## otherwise H-covered Si0.75Ge0.25(001)-2×1, strained to the lattice of Si (−1.0%), reaction SiH2Cl2(g) → SiH2Cl* + Cl* (dissociative adsorption) at the two atoms of one dimer (bare Si and bare Si), 2.36 nm² cell
transition-state theory on rev-vdW-DF2//r²SCAN+rVV10 results
remark: r2SCAN+rVV10 missed its lab check on barriers; one random arrangement of the alloy
log k (base 10, s⁻¹) referenced to the adsorbed state, T = 800 °C: 11.3
log k (base 10, s⁻¹) referenced to the adsorbed state, T = 1000 °C: 11.4

## MoH(CO)₄⁺ + CO + 2e⁻ channel in electron ionization of gas-phase MoH(CO)₅
PBE0-D3(BJ)//ωB97X-D3(BJ) results
remark: not checked against measurements
thermodynamic threshold (T = 0 K): 8.88 eV

## LiCu2Si in Fm-3m, (110) top surface, current along [1-10], single crystal with fully diffuse surfaces
r²SCAN + a Boltzmann size-effect model results
remark: not checked against measurements; its bulk resistivity comes from a calculation that missed its lab check
film resistivity ρ at t = 5 nm, T = 295 K: 11.8 uOhm cm
film resistivity ρ at t = 10 nm, T = 295 K: 8.80 uOhm cm
film resistivity ρ at t = 20 nm, T = 295 K: 7.06 uOhm cm

## Pt + Pb system (two neutral atoms in free space), lowest state found, repulsive part of V(R), classical collision of moving Pb with stationary Pt, lab-frame projectile energy
scalar-relativistic r²SCAN results
remark: not checked against measurements
nuclear stopping power per unit atomic number density at 206 eV: 628 eV Å²
nuclear stopping power per unit atomic number density at 619 eV: 1260 eV Å²
nuclear stopping power per unit atomic number density at 2062 eV: 2480 eV Å²
nuclear stopping power per unit atomic number density at 6186 eV: 4310 eV Å²

## gas-phase reaction Si(NMe2)3(OMe) → Si(NMe2)3 + OMe
a collision-limit estimate on CCSD(T)//PBE0-D3(BJ) results
remark: not checked against measurements
upper bound on log10(k∞/s⁻¹) at 200 °C: -36.6
upper bound on log10(k∞/s⁻¹) at 300 °C: -26.8
upper bound on log10(k∞/s⁻¹) at 400 °C: -19.9

## a-In–Ga–Zn–O with cation ratio In:Ga:Zn = 1:4:1, O atom (bonded to 2 In and 1 Ga; 3.35 Å from the defect) at an O vacancy holding one H (charge -1; as H on metal; the missing O was bonded to 1 In and 2 Ga; nearest metals Ga at 1.5 Å, In at 1.6 Å, Ga at 2.3 Å, Ga at 3.3 Å and Zn at 3.6 Å)
HSE06 on r²SCAN geometries results
remark: such values missed their lab check; a learned potential made the glass; metals trap two of the electrons, and in HSE06 such forms are almost never as stable as charge +1
nuclear quadrupole coupling constant C_Q of ¹⁷O: 5.86 MHz

## amorphous InGaZnO4 of low density (4.75 g/cm³), O atom (neighbours Zn at 1.85 Å (which has 3 O), Ga at 1.90 Å (4 O), In at 2.12 Å (3 O); 2.68 Å from the defect) at an O vacancy (charge 0; the missing O was bonded to 2 In and 1 Zn; nearest metals In at 2.1 Å, In at 2.2 Å, Zn at 2.5 Å, Zn at 2.8 Å and Zn at 3.6 Å)
HSE06 on r²SCAN geometries results
remark: such values missed their lab check; a learned potential made the glass
nuclear quadrupole coupling constant C_Q of ¹⁷O: 5.03 MHz
ηQ: 0.78

## 4-atom Ir cluster on the bare RuAl(110) surface, lowest-lying isomer found, unreacted with the support
RPBE results
remark: the same calculation in r2SCAN+rVV10 missed its lab check; a larger cell may hold a lower, longer shape
−E_form per atom of the adsorbed cluster, relative to isolated adatoms (positive = stable): 0.47 eV
ΔE for detaching one adatom to infinite separation on the surface: 0.63 eV
formation energy per atom relative to the bulk metal: 0.74 eV
Eb/n relative to isolated gas-phase atoms (positive = bound): 5.78 eV
energy to split into supported clusters of 2 and 2 atoms: 0.30 eV

## bare (001) surface of monoclinic HfO₂, surface Hf atom (bonded to 5 O, and to Cl of the adsorbate; 0.8 Å below the adsorbate-free surface's top heavy atom; Hf-O 1.98 to 2.53 Å, Hf-adsorbate Cl 2.57 Å) beside reacted BCl3 (split into BCl2 (on Hf and O) and Cl (on Hf)), at a coverage of 0.95/nm²
r²SCAN on r²SCAN+rVV10 geometries results
remark: the surface is metastable, as it has a lower form; other products may be lower
Bader effective charge of hafnium in the ground state: 2.58 e
final-state Bader charge of Hf, including the core-hole charge: 2.71 e

## (Y + P)-doped rutile TiO₂ (8-f.u. cell, Ti sites substituted with 1 Y and 1 P), most stable configuration found, cell and ions fully relaxed, P1 symmetry, ideal rutile axes (a ≤ b)
DFT-PBEsol results
remark: not checked against measurements; the cell is polar, so this may be a frozen ferroelectric's response; undoped rutile TiO2 comes out much too soft; includes local shifts around the defects
P_ion (formal charges): 33.1 μC/cm²

## the gas-phase reaction InCpMe2 → InMe2 + Cp
a collision-limit estimate on ωB97M(2)//PBE0-D3(BJ) results
remark: not checked against measurements
upper bound on log10(k∞/s⁻¹) at 200 °C: -9.3
upper bound on log10(k∞/s⁻¹) at 300 °C: -4.2
upper bound on log10(k∞/s⁻¹) at 400 °C: -0.7

## N-doped amorphous Ga-Zn-O (one N_O, Ga:Zn = 5:1), site: O, original coordination: 3 Ga (1.83, 1.86, 1.93 Å), Fermi level: CBM, reference states: ½N₂ and ½O₂
hybrid DFT (HSE06) results
remark: a learned potential made the glass; not checked against measurements, and a related check on crystals missed; a single hole may be bound too weakly; one site in one model
defect formation energy, q = 0: 4.34 eV